{"compound": "orthorhombic ZnCaBaSb2", "space_group": "Cmc2_1", "method": "r2SCAN+rVV10 and r2SCAN", "second-order elastic constant C11 [GPa]": 90.5, "second-order elastic constant C12 [GPa]": 35.3, "second-order elastic constant C13 [GPa]": 22.0, "second-order elastic constant C22 [GPa]": 76.6, "second-order elastic constant C23 [GPa]": 18.5, "second-order elastic constant C33 [GPa]": 62.0}
{"compound": "tetragonal CuAgLa2O2Te2", "space_group": "P-4m2", "method": "r2SCAN", "second-order elastic constant C11 [GPa]": 137, "second-order elastic constant C12 [GPa]": 45.8, "second-order elastic constant C13 [GPa]": 48.9, "second-order elastic constant C33 [GPa]": 81.6, "second-order elastic constant C44 [GPa]": 4.0, "second-order elastic constant C66 [GPa]": 38.5}
{"compound": "monoclinic V3Si2O8", "space_group": "Pc", "method": "r2SCAN+U and HSE06", "second-order elastic constant C11 [GPa]": 344, "second-order elastic constant C12 [GPa]": 123, "second-order elastic constant C13 [GPa]": 126, "second-order elastic constant C22 [GPa]": 341, "second-order elastic constant C23 [GPa]": 99.1, "second-order elastic constant C33 [GPa]": 303}
{"compound": "Na2W2O7", "space_group": "Cmc21", "method": "r2SCAN", "second-order elastic constant C44 [GPa]": 14.9, "second-order elastic constant C55 [GPa]": 68.9, "second-order elastic constant C66 [GPa]": 47.4}
{"compound": "orthorhombic ZnMg2O3", "space_group": "Cmc2_1", "method": "r2SCAN", "second-order elastic constant C11 [GPa]": 204, "second-order elastic constant C12 [GPa]": 111, "second-order elastic constant C13 [GPa]": 100, "second-order elastic constant C22 [GPa]": 203, "second-order elastic constant C23 [GPa]": 100, "second-order elastic constant C33 [GPa]": 172}
{"compound": "cubic RhYTe", "space_group": "F-43m", "method": "r2SCAN", "second-order elastic constant C11 [GPa]": 178, "second-order elastic constant C12 [GPa]": 70.0, "second-order elastic constant C44 [GPa]": 45.9}
{"compound": "clinohedrite (CaZnSiO4·H2O)", "method": "r2SCAN", "second-order elastic constant C11 [GPa]": 150, "second-order elastic constant C12 [GPa]": 62.0, "second-order elastic constant C13 [GPa]": 66.7, "second-order elastic constant C22 [GPa]": 132, "second-order elastic constant C23 [GPa]": 76.7, "second-order elastic constant C33 [GPa]": 191}
{"compound": "In2AsP", "space_group": "I-42d", "method": "r2SCAN+rVV10 and r2SCAN", "second-order elastic constant C11 [GPa]": 92.1, "second-order elastic constant C12 [GPa]": 52.1, "second-order elastic constant C13 [GPa]": 52.2, "second-order elastic constant C33 [GPa]": 91.9, "second-order elastic constant C44 [GPa]": 42.1, "second-order elastic constant C66 [GPa]": 41.8}
{"compound": "Au3NbTe2Se2", "space_group": "Cmm2", "method": "r2SCAN+rVV10 and r2SCAN", "second-order elastic constant C44 [GPa]": 16.1, "second-order elastic constant C55 [GPa]": 12.3, "second-order elastic constant C66 [GPa]": 23.0}
{"compound": "CaBi2PdO6", "space_group": "R3", "method": "r2SCAN", "second-order elastic constant C11 [GPa]": 157, "second-order elastic constant C12 [GPa]": 122, "second-order elastic constant C13 [GPa]": 62.7, "second-order elastic constant C33 [GPa]": 114, "second-order elastic constant C44 [GPa]": 42.0, "second-order elastic constant C14 [GPa]": -9.0}
{"compound": "MgCdS2", "space_group": "I-42d", "method": "r2SCAN", "second-order elastic constant C11 [GPa]": 73.8, "second-order elastic constant C12 [GPa]": 53.3, "second-order elastic constant C13 [GPa]": 53.3, "second-order elastic constant C33 [GPa]": 74.5, "second-order elastic constant C44 [GPa]": 28.4, "second-order elastic constant C66 [GPa]": 28.5}
{"compound": "LaYO3", "space_group": "C2", "method": "r2SCAN", "second-order elastic constant C44 [GPa]": 57.6, "second-order elastic constant C55 [GPa]": 43.0, "second-order elastic constant C66 [GPa]": 57.1, "second-order elastic constant C15 [GPa]": 1.1, "second-order elastic constant C25 [GPa]": 0.6, "second-order elastic constant C35 [GPa]": 1.1}
{"compound": "trigonal Mg2Ag3SbO6", "space_group": "P3_112", "method": "r2SCAN", "second-order elastic constant C11 [GPa]": 195, "second-order elastic constant C12 [GPa]": 59.8, "second-order elastic constant C13 [GPa]": 62.3, "second-order elastic constant C33 [GPa]": 397, "second-order elastic constant C44 [GPa]": 11.7, "second-order elastic constant C15 [GPa]": 0.2}
{"compound": "Eu2GeS4", "space_group": "P21", "method": "r2SCAN and HSE06", "second-order elastic constant C11 [GPa]": 72.3, "second-order elastic constant C12 [GPa]": 21.4, "second-order elastic constant C13 [GPa]": 27.3, "second-order elastic constant C22 [GPa]": 58.5, "second-order elastic constant C23 [GPa]": 20.0, "second-order elastic constant C33 [GPa]": 75.2}
{"compound": "tetragonal GaInAg2S4", "space_group": "I-4", "method": "r2SCAN", "second-order elastic constant C16 [GPa]": 0.2}
{"compound": "tetragonal CdSiSb2", "space_group": "I-42d", "method": "r2SCAN+rVV10 and r2SCAN", "second-order elastic constant C11 [GPa]": 79.2, "second-order elastic constant C12 [GPa]": 40.6, "second-order elastic constant C13 [GPa]": 43.3, "second-order elastic constant C33 [GPa]": 71.0, "second-order elastic constant C44 [GPa]": 35.1, "second-order elastic constant C66 [GPa]": 32.8}
{"compound": "hexagonal InCa3Na3P4", "space_group": "P6_3mc", "method": "r2SCAN", "second-order elastic constant C11 [GPa]": 64.6, "second-order elastic constant C12 [GPa]": 39.2, "second-order elastic constant C13 [GPa]": 19.0, "second-order elastic constant C33 [GPa]": 85.7, "second-order elastic constant C44 [GPa]": 17.6}
{"compound": "cubic CoTaGe", "space_group": "F-43m", "method": "r2SCAN", "second-order elastic constant C11 [GPa]": 354, "second-order elastic constant C12 [GPa]": 132, "second-order elastic constant C44 [GPa]": 118}
{"compound": "hexagonal MoW3Se4S4", "space_group": "P-6m2", "method": "r2SCAN+rVV10 and r2SCAN", "second-order elastic constant C11 [GPa]": 225, "second-order elastic constant C12 [GPa]": 51.0, "second-order elastic constant C13 [GPa]": 10.5, "second-order elastic constant C33 [GPa]": 48.7, "second-order elastic constant C44 [GPa]": 16.0}
{"compound": "Mg2GaSbO6", "space_group": "R3", "method": "r2SCAN", "second-order elastic constant C11 [GPa]": 330, "second-order elastic constant C12 [GPa]": 130, "second-order elastic constant C13 [GPa]": 107, "second-order elastic constant C33 [GPa]": 313, "second-order elastic constant C44 [GPa]": 92.0, "second-order elastic constant C14 [GPa]": 14.0}
{"compound": "tetragonal ZnBa2Se2F2", "space_group": "P-4m2", "method": "r2SCAN", "second-order elastic constant C11 [GPa]": 102, "second-order elastic constant C12 [GPa]": 25.7, "second-order elastic constant C13 [GPa]": 40.6, "second-order elastic constant C33 [GPa]": 63.6, "second-order elastic constant C44 [GPa]": 36.0, "second-order elastic constant C66 [GPa]": 24.8}
{"compound": "Na3AsS3", "space_group": "P213", "method": "r2SCAN", "second-order elastic constant C11 [GPa]": 42.0, "second-order elastic constant C12 [GPa]": 16.8, "second-order elastic constant C44 [GPa]": 15.1}
{"compound": "monoclinic Sr4LaO10B3", "space_group": "Cm", "method": "r2SCAN", "second-order elastic constant C11 [GPa]": 142, "second-order elastic constant C12 [GPa]": 66.1, "second-order elastic constant C13 [GPa]": 75.2, "second-order elastic constant C22 [GPa]": 136, "second-order elastic constant C23 [GPa]": 64.6, "second-order elastic constant C33 [GPa]": 138}
{"compound": "Ag2IF·H2O", "space_group": "P21", "method": "r2SCAN+rVV10 and r2SCAN", "second-order elastic constant C11 [GPa]": 43.4, "second-order elastic constant C12 [GPa]": 35.6, "second-order elastic constant C13 [GPa]": 26.5, "second-order elastic constant C22 [GPa]": 68.8, "second-order elastic constant C23 [GPa]": 33.2, "second-order elastic constant C33 [GPa]": 45.6}